DFT results

r²SCAN predicts that the (20-1) surface of TlCr3S5 (C2/m) has a surface energy σ of 0.45 J m⁻².

r²SCAN gives the (0001) hexagonal sodium selenide surface (P6_3/mmc) (remark: may be polar) a surface energy σ of 0.62 J m⁻².